{"formula": "amorphous As43Te30Se17S10", "xc": "r2SCAN", "remark": "a learned potential made the glass", "static dielectric constant": 19.1}
{"formula": "Se-Si-Te-Ge glass (37 at.% Si, 13 at.% Te and 11 at.% Ge, balance Se)", "xc": "r2SCAN", "remark": "a learned potential made the glass", "static dielectric constant": 9.99}
{"formula": "hafnium aluminum lanthanum oxide glass (Hf0.38Al0.37La0.25O1.69)", "xc": "r2SCAN", "remark": "a learned potential made the glass", "static dielectric constant": 17.3}
{"formula": "zinc gallium silicon oxide glass (Zn0.64Ga0.31Si0.05O1.205)", "xc": "r2SCAN", "remark": "a learned potential made the glass", "static dielectric constant": 11.6}
{"formula": "Ga/Al-doped In2O3 glass (11 cation % Ga and 9 cation % Al)", "xc": "r2SCAN", "remark": "a learned potential made the glass", "static dielectric constant": 15.0}
{"formula": "amorphous Hf52Al31Si17 oxide", "xc": "r2SCAN", "remark": "a learned potential made the glass", "static dielectric constant": 12.5}
{"formula": "amorphous Bi50Pb36Zr14 oxide", "xc": "r2SCAN", "remark": "a learned potential made the glass", "static dielectric constant": 22.4}
{"formula": "Sb-Se-As glass (38 at.% Se and 23 at.% As, balance Sb)", "xc": "r2SCAN", "remark": "a learned potential made the glass", "static dielectric constant": 28.5}
{"formula": "aluminum hafnium silicon oxide glass (Al0.46Hf0.32Si0.22O1.77)", "xc": "r2SCAN", "remark": "a learned potential made the glass", "static dielectric constant": 10.1}
{"formula": "gallium tin zinc aluminum oxide glass (Ga0.41Sn0.26Zn0.2Al0.13O1.53)", "xc": "r2SCAN", "remark": "a learned potential made the glass", "static dielectric constant": 12.7}
{"formula": "melt-quenched amorphous In–Sn–Si–O (16.6 at.% In, 15.2 at.% Sn, 4.3 at.% Si and 63.9 at.% O)", "xc": "r2SCAN", "remark": "a learned potential made the glass", "static dielectric constant": 15.4}
{"formula": "amorphous In72Zn28 oxide", "xc": "r2SCAN", "remark": "a learned potential made the glass", "static dielectric constant": 15.3}